Simulation summary

| compound | case | method | integrated spin density summed over all As sites [electrons] | integrated spin density summed over all Ga sites [electrons] | integrated spin density summed over all W sites [electrons] |
|---|---|---|---|---|---|
| GaAs | interstitial W, defect charge +1, electron spin 1/2, point symmetry close to C_3v | DD-PBE0 on HSE06 geometries | 0.24 | 0.08 | 0.67 |